DFT results

bixbyite In2O3 (space group Ia-3), Cr atom occupying an In lattice site, neutral defect with 3 unpaired electrons at the In(C2) site
functional: DFT-PBEsol
remark: sensitive to a small gap between the defect's levels
radial force constant kr between Cr and each of its 2 nearest O neighbours: 3.0 eV/Å²
Cr–O stretching force constant for the 3rd to 4th nearest O atoms: 2.4 eV/Å²
radial spring constant between chromium and the 5th to 6th closest oxygen atoms: 1.1 eV/Å²